Simulation summary

clean molybdenum (110) surface, reaction MoO2Cl2 → MoO2Cl* + Cl* at a full inhibitor layer of trichloro(propyl)silane (bound by Si(nPr)Cl3 → SiC3H7* + 3 Cl*; 2.0 per nm²), less one molecule per cell,, lateral cell area: 1.54 nm² / optB88-vdW//r2SCAN+rVV10 (remark: not checked against measurements; an unconfirmed saddle; the inhibitors move aside, over an unknown barrier; the reference layer relaxed to a lower form) / energy of the transition state with respect to the separated reactants -3.61 eV / activation barrier from the adsorbed state 0.02 eV
a-InGaZnO$_{4}$ (cooling rate 270 K/ps), O atom (neighbours Ga at 1.88 Å (which has 4 O), Ga at 1.97 Å (5 O), In at 2.24 Å (5 O), In at 2.55 Å (6 O)), non-defective cell, melt-quench realization 3, spectrum broadened by 1 eV, photon energies calibrated using the experimental ZnO peak / r2SCAN with a full core hole (remark: such values missed their lab check; a learned potential made the glass) / O K-edge onset energy (σ = 0.25 Mb) 532.37 eV / centre of gravity of the oxygen K-edge X-ray absorption spectrum over 528–548 eV 538.41 eV / O K-edge NEXAFS peak position (1st of 3) 535.4 eV / absorption peak position E$_{peak}$ at the O K edge (peak 2 of 3) 538.6 eV / photon energy at the 3rd of 3 O K-edge absorption maxima 544.2 eV